* orthorhombic Ca2Si: DD-r²SCANH computed band-gap energy 0.8 eV; vs experimental value: band gap = 0.9 eV (298 K, from conductivity slope or optical absorption edge, not stated which)
* trigonal Sc2HCl [P3m1, #156]: DFT-r2SCAN formation energy from the elements -1.1 eV atom⁻¹
* orthorhombic ordered Cs0.5Rb0.5S [Pmmn, #59]: r²SCAN+rVV10 density 3.01 g/cm^3, signed distance to the hull of all other phases (positive above) 15 meV per atom, energy of cohesion 3.04 eV atom⁻¹
* monoclinic TlSbO2(010) slab [C2/c, #15]: band alignment in G0W0 (on r²SCAN's bands) ionization energy (G0W0) 5.54 eV, electron affinity from one-shot GW 3.16 eV
* CuGaO2 doped to 10^20.68 cm⁻³ with sodium and prepared at a growth temperature of 1100 °C, a copper share of 0.5 and an anion share of 1: r²SCAN dopant chemical potential relative to saturation 0.0598 eV
* rhombohedral CaFeO3 [R-3c, #167]: r²SCAN+U average volume per atom 11 Å3/atom
* KRhGe [Pnma], (001) surface: DFT-r2SCAN γ_surf 0.2 J/m2
* TaS2Cl2 [C2/m]: DFT-HSE06 computed smallest valence-to-conduction band separation at the same k-point 2.29 eV